DFT results

When the recoil ejection of AlF from the surface of clean Al(111) surface after addition of 7.3 F/nm² (one run with AlF recoiling as a unit at an initial 9.413 eV along the outward normal, bound to the surface by 3 Al–F bonds, its Al starting 1.58 Å below the uppermost atom, 0.83 nm² supercell at 0 K) is calculated with r2SCAN molecular dynamics, the highest force resisting detachment of AlF from the surface is 6.35 eV/Å, the AlF rise at max. force is 0.76 Å, the polar angle of the AlF flight direction upon escape from the surface is 14 °, the tangential translational energy of the AlF fragment as it breaks free of the surface is 0.05 eV, the ro-vibrational KE of AlF upon detachment from the surface is 0.19 eV and the slab kinetic energy at the moment of AlF escape is 1.01 eV.